According to r²SCAN, Tl3Zn2F7 in I4/mmm, no. 139 has an electron mass (in the ab plane) of 0.56 m_e and an electron mass (along c) of 2.6 m_e.

According to r²SCAN, Os2Ge3 in Pbcn, no. 60 has an electron mass (along c) of 0.21 m_e, an electron mass (along b) of 0.82 m_e and an electron mass (along a) of 2.9 m_e.